Computed values

According to TASK, V7Ru (I4/mmm) has an electronic DOS in a window of about ±0.2 eV centered on the Fermi energy of 1.036 states/eV per atom.
According to DFT (PBEsol), PdNi2Co2In (P3m1) has an electronic DOS in a window of about ±0.2 eV centered on the Fermi energy of 0.989 states/eV per atom, a spin polarisation near the Fermi level of -52.97 % and a largest local spin magnetic moment μ_spin of 1.818 Bohr magnetons.
At the r2SCAN-L level, HfRh4In2Si (P4/mmm) (+2% biaxial strain in the (001) plane) shows an electronic DOS in a window of about ±0.2 eV centered on the Fermi energy of 0.608 states/eV per atom.
At the DFT (PBEsol) level, Ta3Ru (Pm-3n) shows an electronic DOS in a window of about ±0.2 eV centered on the Fermi energy of 0.632 states/eV per atom, a Voigt–Reuss–Hill shear modulus of 101.2 GPa, a modulus of elasticity (Hill average) of 267.4 GPa, an elastic stiffness constant C11 of 473.8 GPa, an elastic stiffness constant C12 of 135.9 GPa and an elastic stiffness constant C44 of 70.92 GPa.
According to DFT (r2SCAN), Ag5Al4 (Immm) (+2.4% biaxial strain parallel to (010), zero out-of-plane strain) has an electronic DOS in a window of about ±0.2 eV centered on the Fermi energy of 0.360 states/eV per atom, a strain energy of 10.90 meV/atom and a mean in-plane stress (negative in compression) of 4.113 GPa.
According to DFT (r2SCAN), Sc2FeSn4Ge2 (I4/mmm) (remark: doubtful) has an electronic DOS in a window of about ±0.2 eV centered on the Fermi energy of 0.189 states/eV per atom.
According to LDA (VWN), Sr2ZrPd3Sb4 (P-4m2) has an electronic DOS in a window of about ±0.2 eV centered on the Fermi energy of 0.411 states/eV per atom.
At the DFT (r2SCAN) level, Rh (Fm-3m) shows an electronic DOS in a window of about ±0.2 eV centered on the Fermi energy of 1.263 states/eV per atom and a mean Fermi speed of 6.314 10⁵ m/s.